crystal, space group, case, functional, remark, E_vac − E_VBM [eV]
zinc-blende SiGe, F-43m, "(110) surface, 17.8 Å film, hydrogen-capped", DFT-LDA, -, 4.50
Al3As2Bi, I-4m2, "(100) surface, 8.3 Å film", LAK, -, 4.70
BiSbSTe2, R3m, "sheet, 2 layers", DFT-LDA, doubtful, 5.15
rhombohedral In4AlPAs4, "R3m, #160", "(11-20) surface plane, 4.3 Å film", PBE+D3, -, 5.23